DFT results

Au6MnZn (C2/m, #12) by r2SCAN meta-GGA => ΔHf -0.18 eV per atom
lammerite (As2Cu3O8) by r2SCAN+U => ΔHf -1.18 eV per atom [experiment: formation enthalpy -1522.6 kJ/mol, or -1.2139 eV/atom (298 K)]
Ag11Mg11Fe3AlO3F39 (P3) by r2SCAN meta-GGA => ΔHf -2.73 eV per atom
SnNbO3 (Fd-3m) by r2SCAN+rVV10 => ΔHf -2.22 eV per atom
Pt2ScTi (P-1, #2) by r2SCAN meta-GGA => ΔHf -1.17 eV per atom
NiO3Te (R-3, #148) by r2SCAN+rVV10 => ΔHf -1.16 eV per atom
AlCdF7Sr (Pnma, #62) by r2SCAN meta-GGA => ΔHf -3.57 eV per atom
AlAs3V2 (P21, #4) by r2SCAN+rVV10 => ΔHf -0.56 eV per atom
CsF20In3NO2Sc3 (P-1, #2) by r2SCAN meta-GGA => ΔHf -3.10 eV per atom
AuCrMoO6Ti (Pmmm, #47) by r2SCAN+U => ΔHf -2.04 eV per atom
Sn2GeO4 (Pbam) by r2SCAN+rVV10 => ΔHf -1.56 eV per atom
CoO4Sb (P2/c, #13) by r2SCAN+U => ΔHf -1.34 eV per atom
FORh (Pnma, #62) by r2SCAN meta-GGA => ΔHf -1.25 eV per atom
BaMn2N2 (Pnma) by r2SCAN meta-GGA => ΔHf -0.68 eV per atom
Os2Si (C2/m, #12) by r2SCAN meta-GGA => ΔHf -0.19 eV per atom
Fe4PtRh3 (I4/mmm, #139) by r2SCAN meta-GGA => ΔHf -0.21 eV per atom
As3CoRhSb (P21/c, #14), no spin by r2SCAN+rVV10 => ΔHf -0.40 eV per atom
Mn3Ti2Zr3 (R3m, #160) by r2SCAN meta-GGA => ΔHf -0.05 eV per atom
ZnGa2SiN4 (Pc) by r2SCAN meta-GGA => ΔHf -0.79 eV per atom
LiMn4Pt3 (Pmmm, #47) by r2SCAN meta-GGA => ΔHf -0.57 eV per atom
Co2GeO5 (C2/m, #12) by r2SCAN+U => ΔHf -1.22 eV per atom
Li3O (P-3m1, #164) by r2SCAN meta-GGA => ΔHf -1.47 eV per atom
IrMgO6Pb2 (C2/m, #12) by HSE06 hybrid DFT => ΔHf -1.20 eV per atom
Mg7Sc5Ti6S24 (P-3m1) by r2SCAN meta-GGA => ΔHf -1.78 eV per atom
MnFeO(PO4) (C2/c) by r2SCAN+U => ΔHf -2.19 eV per atom
As2BaFePd (P3m1, #156) by r2SCAN meta-GGA => ΔHf -0.63 eV per atom
Ti2TaN2 (I4/mmm) by r2SCAN meta-GGA => ΔHf -1.51 eV per atom
AgCu2P2 (P-1, #2) by r2SCAN+rVV10 => ΔHf 0.06 eV per atom
Ir2O7Si (C2/c, #15) by r2SCAN+rVV10 => ΔHf -1.40 eV per atom
TcMn2C (Pnma) by DFT (PBEsol) => ΔHf -0.08 eV per atom
Lu2Mn2NaS10Sc2Tl3 (P3m1, #156) by r2SCAN meta-GGA => ΔHf -1.61 eV per atom
BaPd6S8Ti (Pm-3, #200) by r2SCAN meta-GGA => ΔHf -0.84 eV per atom